Calculated properties

HfNiGa (space group #189), r2SCAN-relaxed structure | PBEsol + Boltzmann transport with a constant mean free path (remark: the same calculation in r2SCAN missed its lab check; may not be converged; so anisotropic that a polycrystal's value can lie far from the mean; numerically unsure, as it hardly conducts in one direction) | ordinary R_H at 295 K (H ∥ a, low-field limit, negative if electron-like): 0.568 ×10⁻¹⁰ m³/C | low-field ordinary Hall coefficient R_H at 295 K for B ∥ c: 47.1 ×10⁻¹⁰ m³/C | 295 K ordinary Hall coeff. (low field, avg. over directions, − for electrons, + for holes): 16.1 ×10⁻¹⁰ m³/C
AlB2-type zirconium diboride (space group #191), r2SCAN-relaxed structure | r²SCAN + Boltzmann transport with a constant mean free path (remark: this method missed its lab check) | ordinary R_H at 295 K (H ∥ a, low-field limit, negative if electron-like): -19.2 ×10⁻¹⁰ m³/C | low-field ordinary Hall coefficient R_H at 295 K for B ∥ c: -12.2 ×10⁻¹⁰ m³/C | 295 K ordinary Hall coeff. (low field, avg. over directions, − for electrons, + for holes): -16.8 ×10⁻¹⁰ m³/C
Lu3Ni6Si2 (space group #229), r2SCAN-relaxed structure | HSE06 + Boltzmann transport with a constant relaxation time (remark: the same calculation in r2SCAN missed its lab check on Hall coefficients for a constant mean free path) | ordinary R_H at 295 K (low-field limit, negative if electron-like): -78.9 ×10⁻¹⁰ m³/C
NbRuB (space group #51), r2SCAN-relaxed structure, b < c < a | HSE06 + Boltzmann transport with a constant mean free path (remark: the same calculation in r2SCAN missed its lab check; a component's sign depends on the scattering that is assumed; so anisotropic that a polycrystal's value can lie far from the mean) | ordinary R_H at 295 K (H ∥ a, low-field limit, negative if electron-like): -1.22 ×10⁻¹⁰ m³/C | ordinary R_H at 295 K (H ∥ b, low-field limit, negative if electron-like): -11.8 ×10⁻¹⁰ m³/C | low-field ordinary Hall coefficient R_H at 295 K for B ∥ c: -5.42 ×10⁻¹⁰ m³/C | 295 K ordinary Hall coeff. (low field, avg. over directions, − for electrons, + for holes): -6.14 ×10⁻¹⁰ m³/C
4H-silver (space group #194), r2SCAN-relaxed structure | PBEsol + Boltzmann transport with a constant mean free path (remark: the same calculation in r2SCAN missed its lab check) | ordinary R_H at 295 K (H ∥ a, low-field limit, negative if electron-like): -0.764 ×10⁻¹⁰ m³/C | low-field ordinary Hall coefficient R_H at 295 K for B ∥ c: -0.428 ×10⁻¹⁰ m³/C | 295 K ordinary Hall coeff. (low field, avg. over directions, − for electrons, + for holes): -0.652 ×10⁻¹⁰ m³/C
YZnSn2 (space group #129), r2SCAN-relaxed structure | HSE06 + Boltzmann transport with a constant relaxation time (remark: the same calculation in r2SCAN missed its lab check on Hall coefficients for a constant mean free path) | ordinary R_H at 295 K (H ∥ a, low-field limit, negative if electron-like): 0.539 ×10⁻¹⁰ m³/C | low-field ordinary Hall coefficient R_H at 295 K for B ∥ c: 1.02 ×10⁻¹⁰ m³/C | 295 K ordinary Hall coeff. (low field, avg. over directions, − for electrons, + for holes): 0.698 ×10⁻¹⁰ m³/C
Mg2Ni3P (space group #166), r2SCAN-relaxed structure | PBEsol + Boltzmann transport with a constant mean free path (remark: the same calculation in r2SCAN missed its lab check; so anisotropic that a polycrystal's value can lie far from the mean) | ordinary R_H at 295 K (H ∥ a, low-field limit, negative if electron-like): -2.49 ×10⁻¹⁰ m³/C | low-field ordinary Hall coefficient R_H at 295 K for B ∥ c: -4.91 ×10⁻¹⁰ m³/C | 295 K ordinary Hall coeff. (low field, avg. over directions, − for electrons, + for holes): -3.30 ×10⁻¹⁰ m³/C
Sc5Sn3 (space group #193), r2SCAN-relaxed structure | r²SCAN with spin–orbit coupling + Boltzmann transport with a constant mean free path (remark: the same calculation in r2SCAN missed its lab check; a component's sign depends on the scattering that is assumed) | ordinary R_H at 295 K (H ∥ a, low-field limit, negative if electron-like): -5.89 ×10⁻¹⁰ m³/C | low-field ordinary Hall coefficient R_H at 295 K for B ∥ c: -4.91 ×10⁻¹⁰ m³/C | 295 K ordinary Hall coeff. (low field, avg. over directions, − for electrons, + for holes): -5.56 ×10⁻¹⁰ m³/C
Nb5Sb4 (space group #87), r2SCAN-relaxed structure | r²SCAN + Boltzmann transport with a constant mean free path (remark: this method missed its lab check) | ordinary R_H at 295 K (H ∥ a, low-field limit, negative if electron-like): -2.03 ×10⁻¹⁰ m³/C | low-field ordinary Hall coefficient R_H at 295 K for B ∥ c: -12.5 ×10⁻¹⁰ m³/C | 295 K ordinary Hall coeff. (low field, avg. over directions, − for electrons, + for holes): -5.51 ×10⁻¹⁰ m³/C
BaGe3 (space group #194), r2SCAN-relaxed structure | LAK + Boltzmann transport with a constant relaxation time (remark: the same calculation in r2SCAN missed its lab check on Hall coefficients for a constant mean free path; so anisotropic that a polycrystal's value can lie far from the mean) | ordinary R_H at 295 K (H ∥ a, low-field limit, negative if electron-like): -0.572 ×10⁻¹⁰ m³/C | low-field ordinary Hall coefficient R_H at 295 K for B ∥ c: -23.7 ×10⁻¹⁰ m³/C | 295 K ordinary Hall coeff. (low field, avg. over directions, − for electrons, + for holes): -8.27 ×10⁻¹⁰ m³/C
Zr2SbP (space group P63/mmc), r2SCAN structure | PBEsol + Boltzmann transport with a constant mean free path (remark: the same calculation in r2SCAN missed its lab check) | ordinary R_H at 295 K (H ∥ a, low-field limit, negative if electron-like): -12.9 ×10⁻¹⁰ m³/C | low-field ordinary Hall coefficient R_H at 295 K for B ∥ c: -6.01 ×10⁻¹⁰ m³/C | 295 K ordinary Hall coeff. (low field, avg. over directions, − for electrons, + for holes): -10.6 ×10⁻¹⁰ m³/C
CsCl-type MgRh (space group Pm-3m), r2SCAN structure | LAK + Boltzmann transport with a constant relaxation time (remark: the same calculation in r2SCAN missed its lab check on Hall coefficients for a constant mean free path) | ordinary R_H at 295 K (low-field limit, negative if electron-like): 0.563 ×10⁻¹⁰ m³/C
HfRhGe (space group #189), r2SCAN-relaxed structure | r²SCAN with spin–orbit coupling + Boltzmann transport with a constant relaxation time (remark: the same calculation in r2SCAN missed its lab check on Hall coefficients for a constant mean free path) | ordinary R_H at 295 K (H ∥ a, low-field limit, negative if electron-like): 1.55 ×10⁻¹⁰ m³/C | low-field ordinary Hall coefficient R_H at 295 K for B ∥ c: 5.41 ×10⁻¹⁰ m³/C | 295 K ordinary Hall coeff. (low field, avg. over directions, − for electrons, + for holes): 2.84 ×10⁻¹⁰ m³/C
LaNiSb (space group #194), r2SCAN-relaxed structure | HSE06 + Boltzmann transport with a constant mean free path (remark: the same calculation in r2SCAN missed its lab check; the mean Hall coefficient's sign depends on the scattering that is assumed; so anisotropic that a polycrystal's value can lie far from the mean) | ordinary R_H at 295 K (H ∥ a, low-field limit, negative if electron-like): -8.04 ×10⁻¹⁰ m³/C | low-field ordinary Hall coefficient R_H at 295 K for B ∥ c: -2.63 ×10⁻¹⁰ m³/C | 295 K ordinary Hall coeff. (low field, avg. over directions, − for electrons, + for holes): -6.24 ×10⁻¹⁰ m³/C
LaPt2Si2 (space group #129), r2SCAN-relaxed structure | r²SCAN + Boltzmann transport with a constant relaxation time (remark: this method missed its lab check on Hall coefficients for a constant mean free path; the mean Hall coefficient's sign depends on the scattering that is assumed; so anisotropic that a polycrystal's value can lie far from the mean) | ordinary R_H at 295 K (H ∥ a, low-field limit, negative if electron-like): 0.685 ×10⁻¹⁰ m³/C | low-field ordinary Hall coefficient R_H at 295 K for B ∥ c: -0.573 ×10⁻¹⁰ m³/C | 295 K ordinary Hall coeff. (low field, avg. over directions, − for electrons, + for holes): 0.266 ×10⁻¹⁰ m³/C
LaIr2As2 (space group #129), r2SCAN-relaxed structure | PBEsol + Boltzmann transport with a constant relaxation time (remark: the same calculation in r2SCAN missed its lab check on Hall coefficients for a constant mean free path) | ordinary R_H at 295 K (H ∥ a, low-field limit, negative if electron-like): 3.34 ×10⁻¹⁰ m³/C | low-field ordinary Hall coefficient R_H at 295 K for B ∥ c: 3.86 ×10⁻¹⁰ m³/C | 295 K ordinary Hall coeff. (low field, avg. over directions, − for electrons, + for holes): 3.52 ×10⁻¹⁰ m³/C